DFT results

bixbyite In2O3(111) with a bridging hydroxyl coverage of 3.4 OH/nm², reaction O-H* + InMe3 → O-InMe2* + CH4 (first ligand exchange), periodic surface cell, 1.78 nm² by RPBE//r2SCAN+rVV10 (remark: r2SCAN+rVV10 missed its lab check on barriers) => forward activation energy, maximum minimum-to-transition-state rise 0.47 eV
C diffusion in bulk Ru by rev-vdW-DF2 (remark: the same calculation in r2SCAN missed its lab check) => substitutional C energy relative to the most stable C site there 1.99 eV, energy penalty for interstitial occupancy by C relative to its most stable state there 0.00 eV
reaction Al(iPr-amd)Cl2* → AlCl2* + iPr-amd* on Al/Cu-terminated η2-CuAl(001) (axes b < c < a), iPr-amd: N,N'-diisopropylacetamidinate by r2SCAN+rVV10//rev-vdW-DF2 (remark: the same calculation in rev-vdW-DF2 missed its lab check) => barrier height from the adsorbed reactant to the transition state 0.30 eV, ETS − E(gas-phase reactant) -1.52 eV
Ru substituting for Sc at the Al3Sc(111)/Ta-terminated WC-type TaN(0001) coincidence interface, A = 0.87 nm² per solute, coincidence lattice of 1:4 surface meshes, azimuthal rotation 0°, TaN strained by -1.6% and -1.6% by PBEsol (remark: the same calculation in r2SCAN missed its lab check; an idealized interface, with no sites tried inside the TaN; the conductor would break within itself first) => Rice-Wang change in work of separation per solute atom, solute on the Al3Sc fracture surface (negative if embrittling) -0.19 eV
indium gallium zinc oxide [No. 10], Zn–Sn defect pair (ZnGa–SnGa), ordered-cation model, N↑ − N↓ equivalent to 1 μB at q = +1 and 0 μB at q = 0 by DD-r2SCAN (remark: such values missed their lab check) => ħΩ (charge +1, +1/0 configuration coordinate) 26 meV, reorganisation energy λ for q = 0, starting at the q = +1 equilibrium geometry 1.31 eV, mean number of phonons emitted (Huang–Rhys factor) on relaxing in charge state 0 from the charge +1 geometry 39, ħΩ (charge 0, +1/0 configuration coordinate) 30 meV, 0 K emission peak width (FWHM) for capture of a CBM electron by the +1 charge state 0.52 eV
Si (Fd-3m) with O on 3.12% of the Si sites (1.5×10²¹ cm⁻³), periodic array of neutral dopants, at the undoped r2SCAN lattice, site symmetry mm2, no spin-orbit coupling by HSE06 on r2SCAN geometries (remark: not checked against measurements; the host is distorted throughout the cell) => theoretical average position of the impurity-derived gap band with respect to the valence band top 1.15 eV, theoretical minimum energy E_min of the impurity-derived gap states (vs. VBM) 0.98 eV, theoretical top of the impurity band in the band gap, measured from the valence band maximum 1.43 eV, occupancy of the in-gap impurity band 0.0 %, percentage oxygen character of the dopant-induced band in the gap 1 %, fraction of the in-gap impurity band localized on the nearest neighbors of O 40 %
orthorhombic (Pca2_1) Hf0.5Zr0.5O2(001) ferroelectric capacitor with Ti-terminated TiN(111) electrodes at zero bias, 8 cation planes thick, ordered alloy, rock-salt TiN strained to fit the film, abrupt single-domain model, polarization counted from cubic fluorite, with W in place of all the outermost cations and 1 O added for each outermost cation at its top interface, polarized toward the top interface by RPBE on r2SCAN+rVV10 geometries (remark: not checked against measurements; sensitive to spin; the reference film became distorted at an interface) => top-interface CBO shift from the stoichiometric-interface value 1.76 eV
N vacancy decorated with 2 F atoms in the interfacial region of HfO2 on GaN(0001), at a depth of 1.5 Å in GaN, measured from interface 1 between its Ga face (0001) and HfO2 by TASK (remark: one site in one model; includes a wider rearrangement of the stack; the same calculation in HSE06 missed its lab check) => (+1/-1) charge transition level above the VBM of GaN 3.03 eV
α-cristobalite SiO2(101) with 4.9 single silanols per nm², reaction O-GaEt2* + NH2 → O-GaEt(CH2CH2)* + NH3 (hydrogen abstraction by a radical; following O-H* + GaEt3 → O-GaEt2* + C2H6; the grafted Ga is bonded to one O and one OH of the surface), 1.63 nm² cell by HSE06-D3(BJ)//r2SCAN+rVV10 (remark: not checked against measurements) => overall reaction energy ΔE (isolated reactants → isolated products) -0.53 eV, reaction energy ΔEr before product desorption, referenced to the separated reactants -1.20 eV, ΔE_des (gaseous product) 0.67 eV
amorphous InGaZnO_x (In/Ga/Zn molar ratio 2/1/3), O atom (bonded to 2 In and 2 Zn; 2.44 Å from the defect) at an O vacancy with one H 2.6 Å away (charge -1; as H on metal; the missing O was bonded to 3 In and 1 Zn; the metals nearest to the vacant site are In at 1.8 Å, Zn at 2.3 Å, In at 2.3 Å, In at 2.6 Å and Zn at 2.8 Å) by HSE06 on r2SCAN geometries (remark: such values missed their lab check; a learned potential made the glass; it may ionize in a larger cell; metals trap two of the electrons, and in HSE06 such forms are almost never as stable as charge +1) => nuclear quadrupole coupling constant C_Q of ¹⁷O 3.03 MHz
Al(CH3)2 adsorbed on the Cl-precovered (5.9 nm⁻²), Al/Rh-terminated RhAl(110) surface, cell cross-section 1.01 nm^2 by r2SCAN+rVV10//rev-vdW-DF2 (remark: the same calculation in rev-vdW-DF2 missed its lab check on clean surfaces) => formation energy relative to Al(s), CH4(g) and H2(g) -0.30 eV, ΔE_ads relative to the clean surface (positive = weaker adsorption) -0.08 eV
ZnTe (space group F-43m) doped with Cl to 1.1×10²¹ cm⁻³ (6.25% substitution of Te), neutral dopant repeated periodically, cell clamped at the dopant-free r2SCAN+rVV10 lattice, SO coupling ignored by r2SCAN (remark: not checked against measurements) => rigid-band Fermi level above the CBM of the pristine host at the same electron density 0.693 eV, DOS at the Fermi level in the rigid-band approximation (undoped host, same electron density) 7.2e+21 per eV per cm³
GeS2 with an amorphous structure, one H2O molecule, at one cell's bottleneck, in a ring of 9 Ge and 9 S atoms, centred 2.72 Å from the nearest atom of the undisturbed glass, closest contact H to S 2.31 Å by r2SCAN on r2SCAN+rVV10 geometries (remark: not checked against measurements; a learned potential made the glass; a lower path may be missing) => Ea for permeation (highest transition state on the easiest route through the glass vs. the free gas) -0.01 eV, diffusion energy barrier ΔE_diff (top of the easiest pathway through the glass, with the lowest-energy site as zero) 0.47 eV
O-deficient site (V_O) with added H close to the a-ZrO2/a-Al2O3 interface, 5.4 Å into the a-ZrO2 from interface 1 by r2SCAN (remark: one site in one model; a metastable level in HSE06; the glass itself may hold the carrier; the passivant doesn't stay bonded at the defect; includes a wider rearrangement of the stack; the same calculation in HSE06 missed its lab check) => ε(+3/+2) − E_VBM, a-ZrO2 3.20 eV
gaseous LaCp2H, name: bis(cyclopentadienyl)hydridolanthanum by ωB97M-V//ωB97X-D3(BJ) => La 5d contribution to the orbital occupied by the extra electron at the optimized anion geometry 40 %, La 6s contribution to the orbital occupied by the extra electron at the optimized anion geometry 28 %, C 2p contribution to the orbital occupied by the extra electron at the optimized anion geometry 8 %, weight of the relaxed anion's excess-electron orbital outside the span of the occupied free-atom shells 23 %, root-mean-square radius of the excess electron's orbital at the optimized anion geometry 3.0 Å
zinc-blende gallium monophosphide, As substituting for Ga (AsGa), charge -1, spin 1/2, about C3v symmetry, nucleus: P with 4 Ga at 2.35 to 2.36 Å, 5.39 Å from the atom with the most spin, mean of 3 alike by r2SCAN on HSE06 geometries (remark: the isotropic part lacks core polarization) => ³¹P isotropic hyperfine interaction a_iso 52.2 MHz, ³¹P anisotropic hyperfine coupling constant b (A∥ = a + 2b) 2.98 MHz